| formula | symmetry | case | theory | average frequency-normalised phonon broadening at 900 K from r2SCAN+U Boltzmann transport calculations [%] |
|---|---|---|---|---|
| NdCu3Fe4O12 | Im-3 | temperature: 900 | Boltzmann equation in r2SCAN+U | 5.30 |